{"compound": "Cu2Ge3O8", "space_group": "C2/m", "system": "(100) surface, 14.4 Å film", "method": "r2SCAN", "remark": "not the ground state", "E_surf [J m-2]": 0.65}
{"compound": "Pt2AuGa2", "space_group": "P4/mbm", "system": "(100) surface, 14.8 Å film", "method": "HSE06", "remark": "doubtful: it includes the strain energy of another functional's geometry", "E_surf [J m-2]": 1.40}
{"compound": "As1 Ba3(11-20) slab", "space_group": "R-3m", "system": "4.6 Å film", "method": "HSE06", "remark": "doubtful: it includes the strain energy of another functional's geometry", "E_surf [J m-2]": 0.38}
{"compound": "Cs2 Sn1 Te4 Zn2(0 1 0) slab", "space_group": "C2/m", "system": "9.0 Å film", "method": "r2SCAN+SOC", "remark": "doubtful: it includes the strain energy of another functional's geometry", "E_surf [J m-2]": 0.22}
{"compound": "Al5 Fe2 Ti1(1 0 0) slab", "space_group": "I4/mmm", "system": "7.8 Å film", "method": "MACE-MPA-0 (machine-learned potential)", "E_surf [J m-2]": 1.81}
{"compound": "As2 Bi2 Hf3 Zr1(11-20) slab", "space_group": "P3m1", "system": "5.9 Å film", "method": "WC", "remark": "doubtful: it includes the strain energy of another functional's geometry", "E_surf [J m-2]": 1.53}
{"compound": "Mo3 Nb5(1 1 0) slab", "space_group": "P4/mmm", "system": "9.1 Å film", "method": "r2SCAN+D3(BJ)-ATM", "remark": "doubtful: it includes the strain energy of another functional's geometry", "E_surf [J m-2]": 2.83}
{"compound": "Ir1 La2 Pd1(1 1 0) slab", "space_group": "Fm-3m", "system": "5.0 Å film", "method": "SOGGA", "remark": "doubtful: it includes the strain energy of another functional's geometry", "E_surf [J m-2]": 0.81}
{"compound": "U2BiN2", "space_group": "I4/mmm", "system": "(101) surface, 11.0 Å film", "method": "PET-OMat-S (machine-learned potential)", "E_surf [J m-2]": 1.09}
{"compound": "Ag2 Pd5(0 0 1) slab", "space_group": "C2/c", "system": "7.1 Å film", "method": "r2SCAN", "E_surf [J m-2]": 1.64}
{"compound": "Ni3P", "space_group": "Cmcm", "system": "(001) surface, 13.1 Å film", "method": "HISS", "remark": "doubtful: it includes the strain energy of another functional's geometry", "E_surf [J m-2]": 2.06}
{"compound": "Hf3 N6 Sc2 Y1(0 1 0) slab", "space_group": "C2/m", "system": "9.6 Å film", "method": "PBEsol", "E_surf [J m-2]": 3.21}
{"compound": "C2 Mo1 W1(1 0 0) slab", "space_group": "Imm2", "system": "4.3 Å film", "method": "r2SCAN+rVV10", "E_surf [J m-2]": 4.21}
{"compound": "Al6 Co5 Ru1(0 1 0) slab", "space_group": "Cmmm", "system": "6.0 Å film", "method": "HSE06", "remark": "doubtful: it includes the strain energy of another functional's geometry", "E_surf [J m-2]": 2.73}
{"compound": "Ru1 V2(10-11) slab", "space_group": "P-3m1", "system": "10.7 Å film", "method": "r2SCAN", "E_surf [J m-2]": 3.22}
{"compound": "Cs1 S2 Sc1(11-20) slab", "space_group": "P6₃/mmc", "system": "9.6 Å film", "method": "r2SCAN", "E_surf [J m-2]": 0.46}
{"compound": "Cs3Ag2Cl3Br2", "space_group": "I4/mmm", "system": "(100) surface, 10.2 Å film", "method": "BEEF-vdW", "remark": "doubtful: it includes the strain energy of another functional's geometry", "E_surf [J m-2]": 0.15}
{"compound": "MoPd2", "space_group": "Cmcm", "system": "(100) surface, 12.3 Å film", "method": "vdW-DF3-opt1", "remark": "doubtful: it includes the strain energy of another functional's geometry", "E_surf [J m-2]": 2.57}
{"compound": "V8Au", "space_group": "I4/mmm", "system": "(110) surface, 18.8 Å film", "method": "PET-OMAD-S (machine-learned potential)", "E_surf [J m-2]": 2.93}
{"compound": "Al1 Cu1 Ti2(0 0 1) slab", "space_group": "P2₁/m", "system": "15.0 Å film", "method": "EAM (force field)", "E_surf [J m-2]": 1.62}
{"compound": "As1 O6 Sb1 Sr1(11-20) slab", "space_group": "P312", "system": "5.1 Å film", "method": "r2SCAN+rVV10", "E_surf [J m-2]": 1.10}
{"compound": "Co8 V5(10-11) slab", "space_group": "R-3m", "system": "11.8 Å film", "method": "PBEsol", "remark": "doubtful", "E_surf [J m-2]": 3.10}
{"compound": "Al1 Ga2 P3(1 0 0) slab", "space_group": "C2", "system": "11.6 Å film", "method": "PET-OMat-S (machine-learned potential)", "E_surf [J m-2]": 0.84}
{"compound": "WTi2VC4", "space_group": "R3m", "system": "(11-20) surface, 6.0 Å film", "method": "SOGGA", "remark": "doubtful: it includes the strain energy of another functional's geometry", "E_surf [J m-2]": 3.52}